[ωB97X-D3(BJ)] post-reaction complex of the ligand exchange Al(CH3)2Cl + Al(C2H5)3 → Al(C2H5)(CH3)Cl + Al(C2H5)2(CH3) in the gas phase, 2S+1 = 1: Al-C distance (shorter bond that the reaction breaks) = 2.12 Å, Al-C Mayer bond order (shorter bond that the reaction breaks) = 0.61, Al-C distance (longer bond that the reaction breaks) = 3.82 Å, Al-C Mayer bond order (longer bond that the reaction breaks) = 0.00, bond distance d_Al–C of the shorter bond created by the reaction = 1.96 angstrom, Al–C bond order (Mayer) for the shorter of the bonds formed in the reaction = 1.07
[ωB97X-D3(BJ)] gaseous MnCl(CO), name: carbonylchloromanganese: zero point energy (ZPE) = 0.231 eV, lowest harmonic wavenumber ν̃_min = 56 1/cm, highest harmonic vibrational frequency = 2083 1/cm
[HISS] amorphous indium gallium oxide (In:Ga = 3:1 in atomic ratio) with interstitial chlorine, at a site where it rests at charge -1 as a chloride ion, with Cl bonded to In at 2.47 Å, In at 2.64 Å, Ga at 2.69 Å, Fermi level at the conduction band minimum, against ½Cl2 (remark: a learned potential made the glass; not checked against measurements; one site in one model): E^f (q = -1) = -0.23 eV
[r2SCAN+rVV10] a-SiO2 with 4.1 OH/nm², etch step (*O)3Si(OH) + HF(g) + NH3(g) → (*O)2SiF(OH) + *OH + NH3(g) (HF breaking the Si-O back bond, with NH3 as the proton's relay), starting geometry around one Si atom: Si-O bonds of 1.60, 1.63, 1.64 and 1.64 Å, in a cell of 1.45 nm² (remark: this method missed its lab check on barriers; a higher saddle may lie on the way; one patch of a glass that a learned potential made; one site of one small amorphous model; the saddle covers only a later part of the step; the saddle covers only part of the step; the surface is metastable, as it has a lower form): transition-state energy relative to the adsorbed products = 0.58 eV
[HSE06 on r2SCAN geometries] low-density non-crystalline InGaZnO4 (mass density 5.24 g/cm³), Ga atom (bonded to 4 O at 1.81 to 1.89 Å), quenched structure 5, no defects (remark: such values missed their lab check; a learned potential made the glass): NQCC C_Q for Ga-71 = 12.3 MHz
[harmonic transition-state theory on optB88-vdW//rev-vdW-DF2] reaction H2* → 2 H* on Ni-terminated δ-Ni2Si(100) (axes b < a < c) (remark: the same calculation in rev-vdW-DF2 missed its lab check on barriers): base-10 logarithm of the forward reaction rate constant in s⁻¹ at 200 °C = 8.9, base-10 logarithm of the forward reaction rate constant in s⁻¹ at 300 °C = 9.6, base-10 logarithm of the forward reaction rate constant in s⁻¹ at 400 °C = 10.2, log10 of the reverse reaction rate per site in s⁻¹ at unit coverages and 300 °C = 10.2, log10 γ at 300 °C, γ = reaction probability per gas-surface collision = -0.9
[r2SCAN] monoclinic ZrO2, substitutional Mg on the Zr site neighboring substitutional Cl on the O site, charge +3, at a 3-fold site of O, C1 symmetry, atom: the defect's Cl, with 2 O, 1 Mg and 3 Zr as neighbours: Einstein frequency along the stiffest axis (all other atoms fixed) = 468 1/cm, ν̃_E (intermediate-stiffness axis, all other atoms fixed) = 420 1/cm, Einstein-oscillator wavenumber ν̃_E for one atom vibrating along its axis of smallest force constant in an otherwise rigid lattice = 314 1/cm
[HSE06 on r2SCAN geometries] non-crystalline In-Ga oxide of metal composition In:Ga = 1:2, O atom (neighbours Ga at 1.84 Å (which has 4 O), Ga at 1.85 Å (4 O), In at 2.20 Å (4 O); 3.03 Å from the defect) at an O vacancy (charge +1; the missing O was bonded to 1 In and 2 Ga; nearest metals Ga at 1.7 Å, In at 2.1 Å, Ga at 2.5 Å, In at 3.1 Å and Ga at 3.6 Å) (remark: a learned potential made the glass; this form is never the stable one in HSE06): integrated s spin density within the atom's PAW sphere = 0.009 electrons, p-projected spin density integrated over the atomic PAW sphere = 0.064 electrons
[RPBE//rev-vdW-DF2] CH3O* → HCHO* + H* on Ni/Si-terminated NiSi(111) (remark: not checked against measurements): ΔE_rxn (species adsorbed separately) = -0.01 eV
[r2SCAN] molybdenum at a Σ5 coincidence-site-lattice symmetric tilt boundary in fcc Rh, (310) plane and [001] tilt axis, solute coverage of 1.09 nm⁻² (remark: this method missed its lab check): segregation energy at the most favorable segregation site, referenced to the lowest-energy bulk Rh site (negative means segregation is favorable) = -0.21 eV
[LDA] vacancy-compensated B-doped Pca2₁ Hf0.5Zr0.5O2, B on 6.25% of cation sites and vacancies on 1.56% of O sites, no applied stress, one SQS realization with cell contents Hf15Zr15B2O63 (remark: not checked against measurements): calculated E_g (counting any defect levels) = 3.7 eV
[PBE0-D3(BJ)/SMD//B3LYP-D4] Ge–Ge bond scission by aqueous OH⁻ in Ge(GeH3)(SiH3)(OH)-GeH3 (SiGe cluster model), with 3 extra explicit water molecules and 1 M etchant, via an associative route (remark: this method missed its lab check; ωB97M-V's barriers for Ge and SiGe are far above those from measured etch rates): maximum Gibbs energy rise from the reactants or any minimum to a later transition state at 25 °C = 81.6 kJ/mol, log₁₀(k_TST/s⁻¹) per bond (25 °C, [etchant] = 1 M) = -1.5
[detailed balance with unit sticking on RPBE//rev-vdW-DF2] IrF6 on Ir(111) (remark: the same calculation in rev-vdW-DF2 missed its lab check on binding energies): lg(k_des/s⁻¹) at T = 200 °C = 3.7, lg(k_des/s⁻¹) at T = 300 °C = 5.8, lg(k_des/s⁻¹) at T = 400 °C = 7.3
[HISS] peroxide defect formed by hole self-trapping (charge state +2) in amorphous In-Ga-Zn-O (In:Ga:Zn = 4:1:1), on atoms no more than a few Å from an O site at the VB top that originally had 2.05 Å, 2.11 Å and 2.15 Å bonds to In (remark: a learned potential made the glass; not checked against measurements, and a related check on crystals missed; a single hole may be bound too weakly; one site in one model): effective electron–electron correlation energy U = -0.07 eV
[ωB97M-V//ωB97X-D3(BJ)] NH2⁻ loss from Nb(NH2)2⁻ to form Nb(NH2) in the gas phase (remark: not checked against measurements): D(0 K) = 3.80 eV
[rev-vdW-DF2] substrate-free 1L h-BN with one adsorbed O atom: thermodynamically stable charge state with the Fermi level at mid-gap = 0.00 e